- wurtzite ZnO [P63mc, no. 186], Ag–N defect pair (Ag_{Zn}–N_{O}), charge -1, spin 1/2, about C3v symmetry, nucleus: Zn with 4 O at 1.97 to 2.01 Å, 2.96 Å from the atom with the most spin: DD-PBE0 on HSE06 geometries ⁶⁷Zn quadrupolar coupling constant C_Q 6.95 MHz, integrated spin magnetization in the atom's Voronoi volume 0.004 electrons